PBEsol run on ScGa2AlN4 (space group P-42m) finished: electron effective mass m* = 0.27 mₑ
PBEsol run on AlInAu₂Sb₄ (space group P222) finished: calculated E_g = 0.00 eV
LDA run on PTaO₄ (space group Cmmm) finished: formation energy from the elements = -2.52 eV per atom
LDA run on InScAl2Se6 (space group Cm) (remark: doubtful: it includes the strain energy of another functional's geometry) finished: formation energy from the elements = -0.91 eV per atom